Compound  Symmetry  Functional  Main peak of electron energy loss by TDDFT [eV]
triberyllium diphosphide  I4₁/acd  time-dependent r2SCAN  19.2
NbZrSr₂O₆  P2₁/c  time-dependent r2SCAN  29.6